With HSEsol, we obtain for Al2 Cu2 S1 Se3 [C2, monoclinic] a volume of 20.4 Å³ per atom.
Calculations on Ag2 Cd1 S4 Si1 [I$\bar{4}$2m, tetragonal] with r2SCAN yield an energy of formation of -0.56 eV per atom.
Calculations on Bi2 Cu1 Ni1(10$\bar{1}$0) [P$\bar{3}$m1, trigonal] (spin-restricted) with r2SCAN yield a surface energy of 0.65 J/m².
With r2SCAN, we obtain for Ga1 O5 Sr1 Ta1(10$\bar{2}$) [C2/c, monoclinic] a surface energy of 1.05 J/m².
With r2SCAN, we obtain for Ba2 Ga1 In1 O5(130) [Imma, orthorhombic] (remark: perhaps lowered by a distortion) a surface energy of 1.10 J/m².
Calculations on the (10-1) surface of Mg2CdWO6 [P21] with r2SCAN yield an ionization potential of 7.00 eV.
With HSE06, we obtain for Gd3Si2O8Br [Pnma] a calculated band gap of 5.67 eV.
Calculations on Hf3 In5 [Cmmm, orthorhombic] with r2SCAN yield a volume of 21.7 Å³ per atom.
With RPBE, we obtain for Fe3 Pd4(001) [I4/mmm, tetragonal] (remark: on (001), next to Fe and Pd) an energy of H2's fragments side by side in RPBE of -0.25 eV.
With r2SCAN, we obtain for O15 S1 Se16 Zn32(102) [I$\bar{4}$, tetragonal] a surface energy of 0.54 J/m².
With r2SCAN+rVV10, we obtain for BiGaSe [Pnma] a volume of 27.6 Å³ per atom.
Calculations on Pt3 Se4 [R$\bar{3}$m, rhombohedral] with r2SCAN+D4 yield an elongation of the equilibrium shape of 1, a flatness of the equilibrium shape of 3.51, a share of the equilibrium shape on its main form of face of 58 %, a mean surface energy of the equilibrium shape of 0.54 J/m², a formation energy of a 5 nm particle of -0.278 eV per atom and a sphericity of the equilibrium shape of 0.72.